According to r²SCAN+rVV10, the etch step (*Si)Si(OH)3 + H2O(g) + H2O(g) → *SiH + H2O(g) + Si(OH)4(g) (H2O breaking the last Si-Si back bond, with a second H2O as the proton's relay; once the site has reacted with 2 H2O) on Si(111):H (1 H per top Si) (1.15 nm² cell) (remark: its k-points omit Γ, so the gap may be too wide; may include the relief of strain in an etched pit) has a highest occupied level of the slab (after the step, with any gaseous product gone, relative to vacuum) of -5.07 eV and a lowest unoccupied level of the slab (after the step, with any gaseous product gone, relative to vacuum) of -3.58 eV.
According to r²SCAN+rVV10, the etch step Br2(g) → Br (held as an anion, near the surface but with no covalent bond to it) + Br (on 3 Mo) (Br2 breaking its Br-Br bond) on monolayer MoS2, with one top S in 16 missing (1.40 nm² cell) (remark: its k-points omit Γ, so the gap may be too wide) has a highest occupied level of the slab (before the step, relative to vacuum) of -6.07 eV and a lowest unoccupied level of the slab (before the step, relative to vacuum) of -4.85 eV.
At the r²SCAN+rVV10 level, the etch step (*N)2(*NH)SiBr + HF(g) → (*N)2(*NH)SiF + HBr(g) (HF replacing Br) on β-Si3N4(0001) (NH2: 6.0 nm⁻², NH: 6.0 nm⁻²) (1.50 nm² cell) shows a highest occupied level of the slab (after the step, with any gaseous product gone, relative to vacuum) of -4.42 eV, a lowest unoccupied level of the slab (after the step, with any gaseous product gone, relative to vacuum) of -0.57 eV and a change in the cell's outward dipole (after the step, with any gaseous product gone, from the surface before the step) of 0.12 e Å.
At the r²SCAN+rVV10 level, the etch step (*Ge)2Si(OH)2 + H2O(g) → (*Ge)Si(OH)3 + *GeH (H2O breaking the Si-Ge back bond; once the site has reacted with 1 H2O) on Si0.5Ge0.5(100)-(2×1):H (one H per dimer atom) (at the Si that starts bonded to O at 1.64, O at 1.65, Ge at 2.38 and Ge at 2.39 Å, whose 2.38 Å bond breaks, 1.22 nm² cell) (remark: its k-points omit Γ, so the gap may be too wide; one random arrangement of the alloy) shows a highest occupied level of the slab (before the step, relative to vacuum) of -4.93 eV and a lowest unoccupied level of the slab (before the step, relative to vacuum) of -3.27 eV.
At the r²SCAN+rVV10 level, bare wz-ZnO(10-10) (1.34 nm² cell) shows a highest occupied level of the slab (relative to vacuum) of -5.91 eV and a lowest unoccupied level of the slab (relative to vacuum) of -4.65 eV.
At the r²SCAN+rVV10 level, the etch step (*O)3SiCl + H2O(g) → (*O)2SiCl(OH) + *OH (H2O breaking the Si-O back bond) on single-silanol-terminated (101) surface of α-cristobalite SiO2 with a hydroxyl density of 4.9 nm⁻² (1.63 nm² cell) shows a highest occupied level of the slab (before the step, relative to vacuum) of -8.23 eV, a lowest unoccupied level of the slab (before the step, relative to vacuum) of -1.58 eV and a change in the cell's outward dipole (at the transition state, from the surface before the step) of 0.15 e Å.
At the r²SCAN+rVV10 level, the (0001) face of 4H-SiC with a single hydrogen atom on every outermost silicon (0.98 nm² cell) (remark: on the hexagonally stacked one of this polytype's two terraces) shows a highest occupied level of the slab (relative to vacuum) of -6.14 eV and a lowest unoccupied level of the slab (relative to vacuum) of -3.30 eV.
According to r²SCAN+rVV10, the etch step *Al + *NH2 + HF(g) + NH3(g) → *Al-F + NH3(g) + NH3(g) (HF turning NH2 into NH3, with NH3 as the proton's relay) on NH2/NH3-terminated AlN(0001) (3:1 ratio, all topmost Al sites occupied) (1.00 nm² cell) (remark: one edge is a state of the slab's back; the polar slab has an unscreened field) has a highest occupied level of the slab (before the step, relative to vacuum) of -5.24 eV, a lowest unoccupied level of the slab (before the step, relative to vacuum) of -2.39 eV, a highest occupied level of the slab (after the step, with any gaseous product gone, relative to vacuum) of -5.42 eV and a lowest unoccupied level of the slab (after the step, with any gaseous product gone, relative to vacuum) of -2.76 eV.
At the r²SCAN+rVV10 level, a full inhibitor layer of 1,2,4-triazole (bound by triazole + OH* → C2H2N3* + H2O) on amorphous Al2O3 with 7.2×10¹⁴ OH/cm² (1.11 nm² cell, 2.7 molecules per nm²) (remark: another form might fill its gaps; one patch of a glass that a learned potential made; sensitive to the site; some protons have moved; the slab has a lower form) shows a highest occupied level of the slab (relative to vacuum) of -7.10 eV and a lowest unoccupied level of the slab (relative to vacuum) of -2.68 eV.
According to HSE06-D3(BJ)//r²SCAN+rVV10, the fivefold site on the (01-12) surface of GaF3 (2.01 nm² cell) has a highest occupied level of the slab (relative to vacuum) of -11.43 eV and a lowest unoccupied level of the slab (relative to vacuum) of -5.40 eV.
At the r²SCAN+rVV10 level, a full inhibitor layer of ethanol (bound by EtOH + OH* → C2H5O* + H2O) on amorphous WO3 with 4.1 × 10¹⁴ OH/cm² (model of W native oxide) (1.46 nm² cell, 3.4 molecules per nm²) (remark: another form might fill its gaps; one patch of a glass that a learned potential made; this layer may not form) shows a highest occupied level of the slab (relative to vacuum) of -6.83 eV and a lowest unoccupied level of the slab (relative to vacuum) of -4.09 eV.
At the HSE06-D3(BJ)//r²SCAN+rVV10 level, Ge(100)-(2×1):H with one H per dimer atom (1.28 nm² cell) shows a highest occupied level of the slab (relative to vacuum) of -5.11 eV and a lowest unoccupied level of the slab (relative to vacuum) of -3.32 eV.
According to HSE06//r²SCAN+rVV10, bare 2×1-reconstructed diamond(100), dimers symmetric, following fluorine adsorption to 4.0 × 10¹⁴ cm⁻² (1.01 nm² cell) (remark: r2SCAN+rVV10 missed its lab check on level shifts; r2SCAN+rVV10's magnetism here may be an artefact) has a highest occupied level of the slab (relative to vacuum) of -7.02 eV and a lowest unoccupied level of the slab (relative to vacuum) of -4.16 eV.
According to r²SCAN+rVV10, amorphous HfO2 with 6.7 × 10¹⁴ OH cm⁻² originally, after conversion of 1.7 × 10¹⁴ cm⁻² of them to F (1.20 nm² cell) (remark: one patch of a glass that a learned potential made) has a highest occupied level of the slab (relative to vacuum) of -6.14 eV and a lowest unoccupied level of the slab (relative to vacuum) of -1.85 eV.
According to r²SCAN+rVV10, bare CuO(111) (1.39 nm² cell) (remark: a lower magnetic state may exist; r2SCAN+rVV10 distorts this crystal's cell) has a highest occupied level of the slab (relative to vacuum) of -5.41 eV and a lowest unoccupied level of the slab (relative to vacuum) of -5.01 eV.
At the r²SCAN+rVV10 level, CoO (100) surface, no adsorbates (1.42 nm² cell) shows a highest occupied level of the slab (relative to vacuum) of -4.02 eV and a lowest unoccupied level of the slab (relative to vacuum) of -2.96 eV.
At the r²SCAN+rVV10 level, the etch step *TiBr2 + HBr(g) → *TiBr2-Br + H (on 1 O) (HBr splitting its H-Br bond; once the site has reacted with 2 HBr) on clean TiO2 anatase (101) (1.16 nm² cell) (remark: the reference surface relaxed to a lower form; the site starts with other ligands than the equation's) shows a highest occupied level of the slab (before the step, relative to vacuum) of -7.54 eV and a lowest unoccupied level of the slab (before the step, relative to vacuum) of -5.54 eV.
According to r²SCAN+rVV10, a full inhibitor layer of butylphosphonic acid (bound by BuPO3H2 + OH* → PC4H10O3* + H2O) on amorphous Ta2O5 with 4.7×10¹⁴ OH/cm² (1.27 nm² cell, 4.7 molecules per nm²) (remark: one patch of a glass that a learned potential made; sensitive to the site; the slab has a lower form) has a highest occupied level of the slab (relative to vacuum) of -6.03 eV and a lowest unoccupied level of the slab (relative to vacuum) of -2.35 eV.
At the r²SCAN+rVV10 level, the etch step (*NH)2(*O)Si(OH) + HF(g) → (*NH)(*O)SiF(OH) + *NH2 (HF breaking the Si-N back bond, with a neighbouring group of the surface as the proton's relay) on amorphous Si2N2O with 1.7 NH2, 3.4 OH and 3.4 NH per nm² (at the Si that starts bonded to O at 1.62, O at 1.66, N at 1.70 and N at 1.73 Å, whose 1.70 Å bond breaks, 1.18 nm² cell) (remark: one patch of a glass that a learned potential made; one site of one small amorphous model; the surface is metastable, as it has a lower form) shows a highest occupied level of the slab (before the step, relative to vacuum) of -5.58 eV and a lowest unoccupied level of the slab (before the step, relative to vacuum) of -1.14 eV.
According to r²SCAN+rVV10, OH-terminated hexagonal La2O3(0001) at a coverage of 10.0 OH nm⁻² (1.20 nm² cell) (remark: the slab has a lower form; the surface has many forms, and lower ones may exist) has a highest occupied level of the slab (relative to vacuum) of -4.61 eV and a lowest unoccupied level of the slab (relative to vacuum) of -0.85 eV.